formula & space group & case & method & result \\
\hline
Sr2HfZrO6 & P21/c & (001) surface, 11.7 Å film & GGA-PBE & mean nearest-neighbour (NN) spacing 2.122 Å; separation of the film's two opposite outermost atomic planes 10.68 Å; shortest interatomic distance 1.921 Å \\
monoclinic Ta$_{3}$V$_{3}$AsP$_{5}$ & Cm & - & GGA-PBEsol & calculated density 8.818 g/cm3; mean nearest-neighbour (NN) spacing 2.433 Å; a 11.48 Å; b 3.248 Å; cell parameter along the c axis 9.748 Å; lattice parameter β (conventional cell) 106.5 ° \\